{"compound": "PdCu2Ag", "space_group": "P4/mmm", "method": "EAM (force field)", "remark": "without LO-TO splitting", "top zone-centre optical mode [cm-1]": 225}
{"compound": "LiGaCl4", "space_group": "I-4", "system": "at 2 GPa", "method": "DFT-HSE06", "a-axis lattice constant [Å]": 5.257, "mass per unit volume [g cm⁻³]": 2.564}
{"compound": "triclinic As2S3", "space_group": "P-1, triclinic", "system": "+1.5% uniaxial strain along [010], other dimensions held", "method": "rev-vdW-DF2", "theoretical VBM–CBM gap [eV]": 1.6, "lab value": "unstrained As2S3 (amorphous): optical gap = 2.34 eV (optical absorption)"}
{"compound": "BaTiS4", "space_group": "C2/c", "method": "SevenNet-l3i5 (machine-learned potential)", "atomic volume [Å³ per atom]": 28}
{"compound": "trigonal SnTa3Se6Te2", "space_group": "P3m1, trigonal", "system": "at 4.5 GPa", "method": "LAK", "N(E) within ~0.4 eV of E_F [states/eV per atom]": 0.498}
{"compound": "trigonal Hf4ZrS9Te", "space_group": "P3m1, trigonal", "method": "mBEEF", "N(E) within ~0.4 eV of E_F [states/eV per atom]": 0.178}
{"compound": "monoclinic Mg6Co4ZnCdSi4", "space_group": "Cm, monoclinic", "method": "DFT-r2SCAN", "enthalpy of formation [eV atom⁻¹]": -0.2}
{"compound": "As2Ga2S3Te3", "space_group": "R3m", "system": "+1% biaxial strain in the (0001) plane", "method": "rev-vdW-DF2", "strain energy per atom [meV atom⁻¹]": 1.454, "average in-plane stress (tensile positive) [GPa]": 0.960}
{"compound": "orthorhombic MnGa2SbO8", "space_group": "Cmmm, orthorhombic", "system": "at 10 GPa", "method": "PBEsol+DMFT", "theoretical VBM–CBM gap [eV]": 0.0}
{"compound": "hexagonal Fe3TlGe2", "space_group": "P6/mmm, hexagonal", "method": "DFT-r2SCAN", "remark": "not the ground state; doubtful", "atomic volume [Å³ per atom]": 16}
{"compound": "tetragonal Ca2TaO4", "space_group": "I4/mmm, tetragonal", "method": "SCAN+rVV10", "N(E) within ~0.2 eV of E_F [states/eV per atom]": 0.340}
{"compound": "orthorhombic Hf2SSeTe2", "space_group": "Pmm2, orthorhombic", "method": "HSEsol", "theoretical VBM–CBM gap [eV]": 0.0}
{"compound": "Al4N3As", "space_group": "Cm", "method": "vdW-DF2", "N(E) within ~0.2 eV of E_F [states/eV per atom]": 0.031}
{"compound": "HfTi2Al2N5", "space_group": "R-3m", "method": "PET-OMat-S (machine-learned potential)", "remark": "without LO-TO splitting", "top zone-centre optical mode [cm-1]": 696}
{"compound": "trigonal W2Sn3S6Se4", "space_group": "P3m1, trigonal", "method": "TM", "N(E) within ~0.4 eV of E_F [states/eV per atom]": 0.243}
{"compound": "MgLa3O", "space_group": "Pmmm", "method": "HISS", "incompressibility [GPa]": 48}
{"compound": "orthorhombic CsUZrTe5", "space_group": "Pmma, orthorhombic", "method": "TM", "N(E) within ~0.4 eV of E_F [states/eV per atom]": 0.578, "near-E_F spin polarization [%]": 51.37, "largest on-site spin moment [Bohr magnetons]": 2.013}
{"compound": "LiGe2", "space_group": "R-3m", "system": "+3% uniaxial strain along [0001]", "method": "DFT (LDA)", "N(E) within ~0.2 eV of E_F [states/eV per atom]": 0.337, "Fermi velocity averaged over the Fermi surface [10⁵ m/s]": 7.644, "strain energy per atom [meV atom⁻¹]": 2.389, "uniaxial tensile stress (negative in compression) [GPa]": 1.411}
{"compound": "Ga3BP4", "space_group": "I-42m", "system": "at 6 GPa", "method": "DFT-PBEsol", "hole effective mass (harmonic mean over directions) [m_0]": 0.257}
{"compound": "trigonal In4Al2N5Sb", "space_group": "P3m1, trigonal", "method": "r2SCAN+rVV10", "atomic volume [Å³ per atom]": 16}
{"compound": "cubic MoMn3Se4", "space_group": "P-43m, cubic", "method": "SOGGA", "remark": "doubtful", "enthalpy of formation [eV atom⁻¹]": -0.3}
{"compound": "cubic NbPt3", "space_group": "Pm-3m, cubic", "system": "on the lattice of NbIr3", "method": "PET-OMat-S (machine-learned potential)", "longitudinal sound velocity v_l (polycrystalline) [km/s]": 4.814, "polycrystalline transverse sound velocity [km/s]": 2.260, "Debye temperature (elastic) [K]": 306.0}
{"compound": "rhombohedral Zr2Co3Ni", "space_group": "R-3m, rhombohedral", "system": "+0.75% biaxial strain in the (10-10) plane", "method": "PET-OMAD-S (machine-learned potential)", "strain energy per atom [meV atom⁻¹]": 1.518, "average in-plane stress (tensile positive) [GPa]": 2.403}
{"compound": "Si2H8NO2P", "space_group": "P21/c", "method": "HISS", "effective mass of electrons [m_0]": 1.31}
{"compound": "K2TaNbO6", "space_group": "Cm", "system": "+2% uniaxial strain along [001], other dimensions held", "method": "DD-r2SCANH", "theoretical VBM–CBM gap [eV]": 4.2, "lab value": "unstrained KTa0.5Nb0.5O3 (alloy): band gap = 3.6 eV"}
{"compound": "rhombohedral Ba2IrAl", "space_group": "R3m, rhombohedral", "method": "SOGGA", "enthalpy of formation [eV atom⁻¹]": -0.3}
{"compound": "monoclinic CuCdAlO3", "space_group": "Cm, monoclinic", "method": "SevenNet-l3i5 (machine-learned potential)", "enthalpy of formation [eV atom⁻¹]": -1.6}
{"compound": "triclinic InGaAl10N10As2", "space_group": "P1, triclinic", "system": "+3% uniaxial strain along [100]", "method": "rMS-RPBEl", "N(E) within ~0.4 eV of E_F [states/eV per atom]": 0.045}
{"compound": "monoclinic PtCu2Al4", "space_group": "C2/m, monoclinic", "method": "DFT (LDA)", "N(E) within ~0.2 eV of E_F [states/eV per atom]": 0.353}
{"compound": "MgTe", "space_group": "P42/mnm", "system": "-0.5% uniaxial strain along [100]", "method": "DFT-HSE06", "c [Å]": 4.628, "mass per unit volume [g cm⁻³]": 3.589, "mean nearest-neighbour distance [Å]": 2.779, "shortest Mg–neighbor distance in the first coordination shell [Å]": 2.779, "longest Mg bond length in the first coordination shell [Å]": 2.814, "average Poisson strain [%]": 0.211, "lab value": "unstrained MgTe (wurtzite, P63mc): density = 3.86 g/cm³ (calculated density)"}
{"compound": "hexagonal BaGe2", "space_group": "P6/mmm, hexagonal", "system": "on the lattice of BaSi2", "method": "OFR2", "N(E) within ~0.2 eV of E_F [states/eV per atom]": 0.585, "Fermi velocity averaged over the Fermi surface [10⁵ m/s]": 5.655}
{"compound": "cubic TaCo", "space_group": "Pm-3m, cubic", "system": "-3% biaxial strain in the (001) plane, other dimensions held", "method": "SOGGA", "remark": "not the ground state", "net magnetization [μB per atom]": 0.0}